Computed values

With SevenNet-l3i5 (machine-learned potential), we obtain for HfRhPtPd (space group Pmmm) a formation energy of -0.93 eV/atom. With PET-OMAD-S (machine-learned potential), we obtain for orthorhombic La$_2$PdIrMg$_4$ (space group Amm2) a formation energy of -0.47 eV/atom.